[LAK] Ti on Hf's site in a stack of monoclinic HfO2(010) between TiN(001) electrodes with 3.7 more O per nm², 10.6 Å from the electrode's outer plane at interface 2, in the monoclinic HfO2, at a site bonded to 7 O, 9.4×10¹³ per cm² (remark: one site in one model): defect charge state with EF aligned to the electrode Fermi level = 0.00 e, number of electrons the electrode gains from the defect, from Bader analysis = -0.01, Bader charge on Ti = 2.40 e